Computed values

rev-vdW-DF2 gives Mo(HN(CH3)2)(N(CH3)2)3N adsorbed on Mo/N-terminated β-Mo2N(001) (remark: some starts fell apart, so it may be short-lived) a minimum bond length from adsorbed-species molybdenum to surface nitrogen of 2.11 Å, a shortest bond between an Mo atom of the adsorbate and an Mo atom of the surface of 2.58 Å, a minimum bond length from adsorbed-species nitrogen to surface molybdenum of 1.76 Å, a longest Mo-N bond length in the adsorbate of 2.45 Å and a longest C-N bond length in the adsorbate of 1.49 Å.